Computed values

Compound & Symmetry & System & Method & Remark & Formation enthalpy [eV atom⁻¹] \\
\hline
CoMnVS4 & Imma & - & DFT-PBE & - & -0.55 \\
TaNbO5 & C2/m & C2/m order with 0% unlike pairs & DFT-PBEsol & doubtful: it includes the strain energy of another functional's geometry & -2.69 \\